Simulation summary

crystal & case & theory & remark & result \\
\hline
CH2 on the Mo/Si-terminated (110) surface of tetragonal MoSi2 & - & rev-vdW-DF2 & - & net QTAIM charge on the adsorbate -1.35 e; work function change upon adsorption at one adsorbate per 1.25 nm² -0.16 eV; highest-frequency harmonic mode of the adsorbate 2987 cm^-1 \\
MoO2(C2H4)Br on Mo(110) & - & rev-vdW-DF2 & - & net QTAIM charge on the adsorbate -2.67 e; work function change upon adsorption at one adsorbate per 1.12 nm² -0.70 eV; highest-frequency harmonic mode of the adsorbate 2995 cm^-1 \\
SiH2(NEt2)2 adsorbed on bare W(110) & adsorbed without dissociation, 0.67/nm² & r2SCAN+rVV10 & at best metastable, as a reacted form is lower in r2SCAN+rVV10 & net atoms-in-molecules (Bader) charge on the adsorbate -0.58 e; adsorbate-induced work function change -1.07 eV \\
ring fragment cyclo[C(CH(CH3)2)CH2CH2CH(CH3)CHCH] adsorbed on the Ru(10-11) facet & - & rev-vdW-DF2 & - & net QTAIM charge on the adsorbate -0.36 e; work function change upon adsorption at one adsorbate per 1.59 nm² -0.93 eV; highest-frequency harmonic mode of the adsorbate 3011 cm^-1 \\
BH3 adsorbate on Rh(111) precovered with acetylacetonate (acac) at an areal density of 1.9 nm⁻² & 1.57 nm² cell, acac: acetylacetonate & rev-vdW-DF2 & - & net QTAIM charge on the adsorbate -0.12 e; change in work function due to adsorption -0.03 eV; highest-frequency harmonic mode of the adsorbate 1950 cm^-1 \\
adsorbed MoO2Cl2 on the hydroxylated (-111) surface of monoclinic HfO2, with 2.3 terminal and 2.3 bridging OH groups per nm² & adsorbed without dissociation, 0.76/nm² & r2SCAN+rVV10 & - & net atoms-in-molecules (Bader) charge on the adsorbate -0.19 e; vacuum level shift ΔE_vac due to adsorption 0.50 eV \\
[AlMe2(OiPr)]2 adsorbed on α-cristobalite SiO2(101) with 4.9 single silanols per nm² & adsorbed without dissociation, 0.61/nm² & r2SCAN+rVV10 & - & net atoms-in-molecules (Bader) charge on the adsorbate 0.07 e; vacuum level shift ΔE_vac due to adsorption -0.31 eV \\
clean InP(110) with adsorbed C2H6 & adsorbed without dissociation, 0.68/nm² & r2SCAN+rVV10 & - & net atoms-in-molecules (Bader) charge on the adsorbate -0.01 e; vacuum level shift ΔE_vac due to adsorption -0.17 eV \\
atomic H adsorbed on hydroxylated monoclinic ZrO2(001), with 7.5 bridging OH per nm² & coverage of 0.93 × 10¹⁴ cm⁻² & r2SCAN+rVV10 & - & net atoms-in-molecules (Bader) charge on the adsorbate 0.59 e; vacuum level shift ΔE_vac due to adsorption -0.38 eV; adsorbate spin magnetic moment from Hirshfeld partitioning (absolute value) 0.00 μB \\
Si(OEt)4 adsorbed on hydroxylated α-Al2O3(0001), with 15.3 bridging OH per nm² & coverage 0.73 per nm², intact & r2SCAN+rVV10 & - & net atoms-in-molecules (Bader) charge on the adsorbate 0.00 e; vacuum level shift ΔE_vac due to adsorption -0.26 eV \\
Al(CH3CH(CH3)O) adsorbed on Al-terminated γ-TiAl(110) & - & rev-vdW-DF2 & - & net QTAIM charge on the adsorbate -0.20 e; work function change upon adsorption at one adsorbate per 1.37 nm² -0.20 eV; highest-frequency harmonic mode of the adsorbate 3018 cm^-1 \\
BuOH adsorbed on hydroxylated anatase TiO2(001), with 4.7 terminal OH per nm² & adsorbed without dissociation, 0.78/nm² & r2SCAN+rVV10 & the real surface's reconstruction is left out & net atoms-in-molecules (Bader) charge on the adsorbate 0.09 e; vacuum level shift ΔE_vac due to adsorption -0.62 eV \\
NbH adspecies on the Si termination of NbSi2(10-12) & - & rev-vdW-DF2 & the surface itself rearranges & net QTAIM charge on the adsorbate 0.17 e; work function change upon adsorption at one adsorbate per 1.53 nm² -0.32 eV; highest-frequency harmonic mode of the adsorbate 1196 cm^-1 \\
CF2C(O)CHC(CF)O on Cu(111) & - & rev-vdW-DF2 & - & net QTAIM charge on the adsorbate -1.30 e; work function change upon adsorption at one adsorbate per 1.41 nm² 0.87 eV; highest-frequency harmonic mode of the adsorbate 3039 cm^-1 \\
ZrCl4 adsorbed on bare β-Mo2N(001) & coverage 0.69 per nm², intact & r2SCAN+rVV10 & the surface is metastable, as it has a lower form & net atoms-in-molecules (Bader) charge on the adsorbate -0.86 e; adsorbate-induced work function change 0.24 eV \\
cyclo[C(C)CCHCHCH] adsorbed on Ir(211) & - & rev-vdW-DF2 & - & net QTAIM charge on the adsorbate -0.52 e; work function change upon adsorption at one adsorbate per 1.09 nm² -0.88 eV; highest-frequency harmonic mode of the adsorbate 3152 cm^-1 \\
adsorbed PCl3 on bare Co(0001) & adsorbed without dissociation, 1.19/nm² & r2SCAN+rVV10 & at best metastable, as a reacted form is lower in r2SCAN+rVV10 & net atoms-in-molecules (Bader) charge on the adsorbate -0.25 e; adsorbate-induced work function change -0.23 eV; adsorbate spin magnetic moment from Hirshfeld partitioning (absolute value) 0.09 μB \\
Al(Me-amd) adsorbed on Al/Rh-terminated RhAl(110) & Me-amd: N,N'-dimethylacetamidinate & rev-vdW-DF2 & - & net QTAIM charge on the adsorbate 1.13 e; work function change upon adsorption at one adsorbate per 1.01 nm² -1.56 eV; highest-frequency harmonic mode of the adsorbate 3057 cm^-1 \\
tBuNH2 adsorbed on Si(100)-(2×1), with one OH and one H on each dimer, and every OH on the same side of the row & adsorbed without dissociation, 0.85/nm² & r2SCAN+rVV10 & - & net atoms-in-molecules (Bader) charge on the adsorbate 0.09 e; vacuum level shift ΔE_vac due to adsorption -0.22 eV \\
Zr(NMe2)4 adsorbed on bare C54-TiSi2(001) & adsorbed without dissociation, 0.64/nm² & r2SCAN+rVV10 & the thin slab distorts; the surface is metastable, as it has a lower form; a bond of the surface opens & net atoms-in-molecules (Bader) charge on the adsorbate -0.31 e; adsorbate-induced work function change -0.71 eV \\
PH2 adsorbate on the Al/Ni-terminated NiAl(110) facet & - & rev-vdW-DF2 & - & net QTAIM charge on the adsorbate -0.30 e; work function change upon adsorption at one adsorbate per 0.94 nm² -0.29 eV; highest-frequency harmonic mode of the adsorbate 2258 cm^-1 \\
iPrOH adsorbed on TiN(111), with a full layer of NH in the places of the next N & adsorbed without dissociation, 1.08/nm² & r2SCAN+rVV10 & an idealized termination & net atoms-in-molecules (Bader) charge on the adsorbate -0.02 e; adsorbate-induced work function change 0.21 eV \\
MoH2(cyclo[CCHCHCHCH])Cp adsorbed on Si-terminated Mo5Si3(110) & - & rev-vdW-DF2 & - & net QTAIM charge on the adsorbate -0.52 e; work function change upon adsorption at one adsorbate per 1.68 nm² -0.88 eV; highest-frequency harmonic mode of the adsorbate 3160 cm^-1 \\
atomic ruthenium adsorbed on the Al-terminated (100) surface of RuAl with 14.0 preadsorbed oxygen atoms per nm² & slab cell with a surface area of 1.07 nm² & rev-vdW-DF2 & the surface itself rearranges; an adsorbed atom has sunk below the surface; an adsorbed state may be short-lived; the layer has a lower arrangement that the search missed; may include a further rebuilding of the surface & net QTAIM charge on the adsorbate 0.01 e; change in work function due to adsorption 0.13 eV; highest-frequency harmonic mode of the adsorbate 205 cm^-1 \\
CH2 adspecies on the Si termination of TaSi2(10-12) & - & rev-vdW-DF2 & the surface itself rearranges & net QTAIM charge on the adsorbate -1.13 e; work function change upon adsorption at one adsorbate per 1.53 nm² -0.14 eV; highest-frequency harmonic mode of the adsorbate 3003 cm^-1 \\
H2/AlN(0001) with NH2 and NH3 on the top-layer Al atoms in a 3:1 ratio & adsorbed without dissociation, 1.00/nm² & r2SCAN+rVV10 & the slab has an unscreened polarization field & net atoms-in-molecules (Bader) charge on the adsorbate -0.01 e; vacuum level shift ΔE_vac due to adsorption 0.02 eV \\
atomic I adsorbed on Si-terminated CoSi2(111) precovered with 7.2 I per nm² & slab cell with a surface area of 1.12 nm² & rev-vdW-DF2 & - & net QTAIM charge on the adsorbate -0.28 e; change in work function due to adsorption 0.17 eV; highest-frequency harmonic mode of the adsorbate 119 cm^-1 \\